DFT results

compound  case  theory  remark  E_seg at the most favorable segregation site, relative to a substitutional site in bulk Rh (negative if bound) [eV]
Ti at the Σ3 (112)[1-10] symmetric tilt grain boundary in fcc Rh  one solute atom per 0.71 nm²  RPBE  the same calculation in r2SCAN missed its lab check  0.04